{"compound": "amorphous InGaZnO4", "system": "Ga atom (bonded to 6 O; 3.72 Å from the defect) at an O vacancy (charge +2; the missing O was bonded to 2 In, 1 Ga and 1 Zn; nearest metals Ga at 2.2 Å, Zn at 2.4 Å, In at 2.4 Å, In at 3.0 Å and Zn at 3.4 Å)", "method": "LAK on r2SCAN geometries", "remark": "such values missed their lab check; a learned potential made the glass", "⁷¹Ga QCC (C_Q) [MHz]": 15.1}